Within r²SCAN, ZrMo₃N₆ (No. 193) is found to have an E_f of -0.77 eV per atom.
Within r²SCAN, TiTaRu₂IrGeSi (No. 9) is found to have an E_f of -0.70 eV per atom.